Computed values

Within r2SCAN molecular dynamics, the recoil ejection of F from the surface of aminated monoclinic HfO2(001), with 3.8 bridging NH2 and 3.8 bridging OH per nm², then modified (added HF: 0.9 per nm²) (10.18 eV primary knock-on atom F, 1.60 Å deeper than the outermost atom, 2 F–Hf bonds to the slab, directed along the normal toward vacuum, 1.06 nm² cell, 0 K, one simulation) (remark: the fragment may still share charge with the slab where its flight was stopped) is found to have a kinetic energy of the F along the normal (at 5.38 fs) of 9.31 eV, a kinetic energy of the F along the normal (at 11.12 fs) of 7.96 eV, a kinetic energy of the F along the normal (at 16.24 fs) of 7.11 eV, a kinetic energy of the F along the normal (at 22.74 fs) of 6.37 eV, a kinetic energy of the F along the normal (at 28.41 fs) of 5.85 eV and a kinetic energy of the F along the normal (at 35.51 fs) of 5.31 eV.